Calculated properties

| compound | symmetry | system | functional | remark | result |
|---|---|---|---|---|---|
| Be2Hg3SSe4 | No. 119 | - | HSE06 | - | theoretical smallest direct gap 0.647 eV |
| CaCu3O4 | No. 65 | -0.5% uniaxial strain along [010] | HSE06 | doubtful | theoretical energy gap 2.61 eV |